DFT results

| crystal | space group | theory | remark | result |
|---|---|---|---|---|
| orthorhombic AlCNSi (010) | Pca21 | DFT-r2SCAN | - | surface energy 2.3 J/m² |
| orthorhombic La3Si4Th3 | Amm2 | DFT-r2SCAN | - | formation energy -0.7 eV per atom |
| orthorhombic AlCoF5 (110) | Immm | DFT-r2SCAN | - | ionization energy 6.3 eV |
| orthorhombic As2Ga2K3 | Immm | DFT-r2SCAN | - | volume 30 Å³ per atom |
| tetragonal BaCuFS | P4/nmm | DFT-r2SCAN | - | magnetic moment 0.0 μB per atom |
| monoclinic C2FLa2 | C2/m | r2SCAN+rVV10 | - | volume 17 Å³ per atom |
| tetragonal AuGa4Rh5 | P4/mmm | DFT-r2SCAN | - | density 11.76 g/cm³; energy above competing phases -9 meV/atom; cohesive energy 4.79 eV/atom; states at Fermi level 0.29 per eV per atom |
| TiGeSi | Fdd2 | DFT-r2SCAN | - | volume 15 Å³ per atom |
| orthorhombic HfN4Ti2 | Cmcm | r2SCAN+rVV10 | - | calculated band gap 0.0 eV |
| CaBe2Ge2-type As2BaPt2 (201) | - | DFT-r2SCAN | - | work function 4.0 eV |
| orthorhombic Cs2Te5Th2 | Cmce | r2SCAN+rVV10 | - | bulk modulus 31 GPa |
| monoclinic C2Nb2Th (131) | C2/c | DFT-r2SCAN | - | work function 3.1 eV |
| anti-Ruddlesden-Popper Ba4Bi2O (001) | - | r2SCAN+rVV10 | - | surface energy 0.4 J/m² |
| YPtCu | Cmcm | DFT-r2SCAN | - | density 10.34 g/cm³; energy above competing phases 41 meV/atom; cohesive energy 5.43 eV/atom; states at Fermi level 0.45 per eV per atom |
| hexagonal Ba4Nb2O9 | P63/m | G0W0 with spin-orbit coupling | - | calculated band gap 5.7 eV |
| triclinic O10SrV4 | P-1 | DFT-HSE06 | the magnetic order is undecided | magnetic moment 0.1 μB per atom |